PET-OMat-S (machine-learned potential) run on La4Zn4InGa3 (space group Pm) finished: bulk modulus B = 51 GPa
DFT-PBEsol run on LaLuO3 (lanthanum lutetium oxide) (space group P2/c) finished: electron effective mass = 1.71 m₀
DFT-r2SCAN run on Cs2CaZn2S4 (space group C2/m), using the Cs2CaCd2S4 cell parameters finished: ⟨d_NN⟩ = 2.670 Å, ⟨d⟩ from the Zn site to its 4 NNs = 2.425 Å
MACE-MPA-0 (machine-learned potential) run on BaMnAs2O8 (space group C2/m) (remark: without LO-TO splitting) finished: maximum zone-center phonon frequency (no LO-TO splitting) = 830 cm^-1